Calculated properties

compound & space group & system & method & remark & result & experimental value \\
\hline
TaZr$_{3}$C$_{4}$ & R-3m, rhombohedral & neutral H interstitial, 32-atom supercell, referenced to the pure elements & GGA-PBEsol & - & formation energy 0.7 eV & - \\
Mn2STe & R3m & (11-20) surface, 8.3 Å film & GGA-PBE & - & mean distance to the nearest neighbour 2.462 Å; distance between the film's outermost nuclei 7.285 Å; shortest distance between two atoms 2.347 Å & - \\
InScN$_{2}$ & P4/mmm, tetragonal & - & GGA-PBEsol & - & calculated band gap 0.6 eV & - \\
VTi$_{2}$ZrHfN$_{5}$ & Imm2, orthorhombic & - & vdW-DF-cx & - & magnetic moment 0.1 μB per atom & - \\
rocksalt RbBr & Fm-3m, cubic & neutral vacancy on the Rb sublattice, periodic cell with 32 atoms & r²SCAN & doubtful & net spin moment of the cell 0.998 μB & - \\
ZnSnSe$_{2}$ & R3m, rhombohedral & two-dimensional crystal, N = 2 layers & rev-vdW-DF2 & doubtful & electron affinity 5.8 eV & - \\
AlInN$_{2}$ & I-42d, tetragonal & neutral antisite Al on the In sublattice, 32-atom supercell, referenced to the pure elements & GGA-PBE & - & formation energy -2.4 eV & - \\
tetragonal PbO & - & two-dimensional crystal, N = 2 layers & vdW-DF-C09 & - & ionization energy 4.2 eV & - \\
BeGePAs & R3m, rhombohedral & (11-20) facet, t$_{film}$ = 9.4 Å & PET-OMat-S (machine-learned potential) & - & surface energy 0.8 J/m² & - \\
SnSi$_{3}$O$_{8}$ & C2/m, monoclinic & Sb atom occupying a Si lattice site (site 1 of 2), 1/9 substitution & GGA-PBE & - & lattice constant a 8.904 Å; lattice constant b 5.808 Å; lattice constant c 4.455 Å; mean distance from the doped site to its 6 nearest neighbours 2.067 Å; change in volume per atom 5.805 % & - \\
PdNiBi2 & P-3m1 & (11-20) surface, 8.4 Å film & GGA-PBEsol & - & mean distance to the nearest neighbour 2.640 Å; distance between the film's outermost nuclei 6.300 Å; shortest distance between two atoms 2.580 Å & - \\
GeSi$_{5}$ & I-4m2, tetragonal & Mg atom occupying a Si lattice site (site 2 of 3), 1/25 substitution & LAK & - & calculated widest gap near the Fermi level 0.865 eV; calculated gap between filled and empty levels 0.000 eV & - \\
ZnMgGeO$_{4}$ & Imma, orthorhombic & - & SevenNet-l3i5 (machine-learned potential) & - & volume 11 Å³ per atom & - \\
wurtzite GaAs & - & (11-20) facet, t$_{film}$ = 8.0 Å & HSE06@PBE & - & ionization energy 5.5 eV & GaAs (F-43m): ionisation energy 5.47 eV (vacuum-cleaved surface) \\
Na3SbO3 & I-43m & neutral Na vacancy, 28-atom cell, from the pure elements & GGA-PBEsol & - & formation energy 3.2 eV & - \\
AlGaO$_{3}$ & R-3, rhombohedral & neutral antisite Al on the Ga sublattice, 40-atom supercell, referenced to the pure elements & MS2 & doubtful: it includes the strain energy of another functional's geometry & formation energy -3.0 eV & - \\